Calculated properties

r2SCAN run on Ta5Nb4Rh2 (#12) finished: volume = 17.2 Å³/atom
r2SCAN run on K3GdF6 (#14) finished: elastic constant (C11) = 51.5 GPa, elastic constant (C12) = 30.1 GPa, elastic constant (C13) = 20.6 GPa, elastic constant (C22) = 62.4 GPa, elastic constant (C23) = 20.7 GPa, elastic constant (C33) = 48.0 GPa
r2SCAN run on Mg2Ag (#227) finished: shear modulus = 31.7 GPa, Young's modulus = 80.5 GPa, Poisson ratio = 0.27, density = 4.37 g/cm³, hydrostatic bulk modulus = 58.4 GPa, universal anisotropy index = 0.08
r2SCAN run on tolovkite (IrSbS) finished: formation energy = -0.59 eV/atom
r2SCAN run on ordered PbZr0.6Ti0.4O3 (#35) finished: density = 7.83 g/cm³
r2SCAN run on Na2Yb(CO3)2F (#15) finished: site moments (Yb) = 0.92 μB
r2SCAN run on trizinc tellurate (#146) finished: bulk modulus = 170 GPa
r2SCAN run on BaAu2GaAl (#119) finished: states at Fermi level with spin-orbit coupling = 0.56 per eV per atom